First-principles data

According to DFT-r2SCAN, GaAg2In6 (space group P-3m1) has a volume of 24.1 Å³ per atom.